Calculations on KH4F5 (C2/c) with r²SCAN+SOC yield a calculated widest gap near the Fermi level of 8.486 eV and a calculated gap between filled and empty levels of 8.486 eV.
Calculations on neutral Mg on the Sn site in trigonal MgPbSe₃Sn (#156) (54-atom supercell) with r²SCAN+rVV10 yield a calculated widest gap near the Fermi level of 0.606 eV and a calculated gap between filled and empty levels of 0.606 eV.
Calculations on trigonal Hf₃S₉SeZr₂ (#156) with r²SCAN+rVV10 yield a calculated widest gap near the Fermi level of 0.746 eV and a calculated gap between filled and empty levels of 0.746 eV.
With SCAN, we obtain for Te replacing S in tetragonal GeS₂ (#122) (12.5% Te-doped) a calculated widest gap near the Fermi level of 2.088 eV and a calculated gap between filled and empty levels of 2.088 eV. When undoped GeS2 (phase not stated) is measured, the band gap is 3.4 eV.
With r²SCANh, we obtain for Mn replacing Ag (site 1 of 2) in tetragonal Ag₂BeSe₄Si (#82) (6.25% Mn-doped) a calculated widest gap near the Fermi level of 2.099 eV, a net spin moment of the cell of 5.997 μB and a largest spin moment on one atom of 4.455 μB.
With HSE06+D3(BJ), we obtain for Co substituting for As (site 1 of 2) in monoclinic As2Se3 (P21/c) (1 in 16) a calculated widest gap near the Fermi level of 1.574 eV and a calculated gap between filled and empty levels of 1.574 eV. Measurements on undoped As2Se3 (P21/c) find a band gap of 1.8 eV.
With HISS, we obtain for a neutral Sn self-interstitial in triclinic Cl₃SnTl (#2) (30-atom supercell) a calculated widest gap near the Fermi level of 1.937 eV and a calculated gap between filled and empty levels of 1.937 eV.
Calculations on Cu replacing S in monoclinic O₃S (#14) (site fraction 1/8) with r2SCAN yield a calculated widest gap near the Fermi level of 3.737 eV and a calculated gap between filled and empty levels of 0.231 eV.
Calculations on rhombohedral CaHPZn (#166) with TM yield a calculated widest gap near the Fermi level of 0.824 eV and a calculated gap between filled and empty levels of 0.824 eV.
Calculations on a neutral P vacancy defect (next to 1 B) in orthorhombic Al₂B₃Ga₃P₈ (#16) (32-atom supercell) with DD-RSH-CAM yield a calculated widest gap near the Fermi level of 0.679 eV and a calculated gap between filled and empty levels of 0.000 eV.
Calculations on a neutral As vacancy (next to 3 Al and 1 Ga) in Al4GaP3As2 (Cm) (30-atom cell) with HSE06 yield a calculated widest gap near the Fermi level of 0.905 eV, a calculated gap between filled and empty levels of 0.414 eV, a net spin moment of the cell of 1 μB and a largest spin moment on one atom of 0.212 μB.
Calculations on a neutral Cs vacancy defect in tetragonal Br₂Cl₄Cs₂Te (#139) (36-atom supercell) with DD-PBE0 (remark: doubtful: the cell, or its vacuum, may be too small for this result) yield a calculated widest gap near the Fermi level of 2.920 eV.